Computed values

Q: What does r²SCAN give for LaNi3Pt2 (Cmmm)?
A: The field gradient Vzz (La) is 7.35 ×10²¹ V/m², the field gradient's asymmetry (La) is 0.46, the quadrupole coupling size (La) is 36.6 MHz and the highest NQR line (La) is 7.67 MHz.

Task: estimate the r2SCAN+rVV10 result for SnSb (tin antimonide) (I4mm).
Answer: field gradient Vzz (Sn) -3.87 ×10²¹ V/m², field gradient's asymmetry (Sn) 0.00, field gradient Vzz (Sb) -8.81 ×10²¹ V/m², field gradient's asymmetry (Sb) 0.00, quadrupole coupling size (Sb) 116 MHz and highest NQR line (Sb) 34.7 MHz

Task: estimate the r²SCAN result for RuPd3Pt12 (P4/mmm).
Answer: field gradient Vzz (Ru) 2.02 ×10²¹ V/m², field gradient's asymmetry (Ru) 0.00, quadrupole coupling size (Ru) 22.4 MHz and highest NQR line (Ru) 6.73 MHz

Q: What does r²SCAN give for CsPdH3 (P63/mmc)?
A: The field gradient Vzz (Cs) is 9.00 ×10²¹ V/m², the field gradient's asymmetry (Cs) is 0.00, the quadrupole coupling size (Cs) is 0.746 MHz, the highest NQR line (Cs) is 0.160 MHz, the field gradient Vzz (Pd) is -8.78 ×10²¹ V/m² and the field gradient's asymmetry (Pd) is 0.00.

Q: What does r2SCAN+rVV10 give for SrLa4Se5 (I4/mmm)?
A: The field gradient Vzz (Sr) is 1.34 ×10²¹ V/m², the field gradient's asymmetry (Sr) is 0.00, the quadrupole coupling size (Sr) is 9.91 MHz and the highest NQR line (Sr) is 1.65 MHz.

Task: estimate the r²SCAN result for BaLaZn2 (P4/mmm).
Answer: field gradient Vzz (Ba) -4.75 ×10²¹ V/m², field gradient's asymmetry (Ba) 0.00, quadrupole coupling size (Ba) 27.1 MHz, highest NQR line (Ba) 13.6 MHz, field gradient Vzz (La) 7.70 ×10²¹ V/m² and field gradient's asymmetry (La) 0.00

Task: estimate the r2SCAN+rVV10 result for C12H13ClN2O3 (P21).
Answer: field gradient Vzz (Cl) 39.9 ×10²¹ V/m², field gradient's asymmetry (Cl) 0.08, quadrupole coupling size (Cl) 78.9 MHz and highest NQR line (Cl) 39.5 MHz

Q: What does r2SCAN+rVV10 give for NBrCl (P-1)?
A: The field gradient Vzz (N) is -11.4 ×10²¹ V/m², the field gradient's asymmetry (N) is 0.01, the quadrupole coupling size (N) is 5.63 MHz, the highest NQR line (N) is 4.24 MHz, the field gradient Vzz (Cl) is -26.0 ×10²¹ V/m² and the field gradient's asymmetry (Cl) is 0.45.

Q: What does r²SCAN give for U2AsON (P3m1)?
A: The field gradient Vzz (As) is -2.55 ×10²¹ V/m², the field gradient's asymmetry (As) is 0.59, the quadrupole coupling size (As) is 19.2 MHz, the highest NQR line (As) is 10.1 MHz, the field gradient Vzz (O) is -0.99 ×10²¹ V/m² and the field gradient's asymmetry (O) is 0.66.

Task: estimate the r²SCAN result for RbNa2NpO5 (Immm).
Answer: field gradient Vzz (Rb) 6.87 ×10²¹ V/m², field gradient's asymmetry (Rb) 0.26, quadrupole coupling size (Rb) 22.2 MHz, highest NQR line (Rb) 11.2 MHz, field gradient Vzz (Na) 1.34 ×10²¹ V/m² and field gradient's asymmetry (Na) 0.59

Q: What does r2SCAN+rVV10 give for CaPtBi2 (P4/nmm)?
A: The field gradient Vzz (Ca) is -1.05 ×10²¹ V/m², the field gradient's asymmetry (Ca) is 0.00, the quadrupole coupling size (Ca) is 1.03 MHz and the highest NQR line (Ca) is 0.221 MHz.

Task: estimate the r2SCAN+rVV10 result for PbAc2Br2 (R-3m).
Answer: field gradient Vzz (Pb) -0.103 ×10²¹ V/m², field gradient's asymmetry (Pb) 0.00, field gradient Vzz (Ac) 11.5 ×10²¹ V/m², field gradient's asymmetry (Ac) 0.00, field gradient Vzz (Br) -4.30 ×10²¹ V/m² and field gradient's asymmetry (Br) 0.00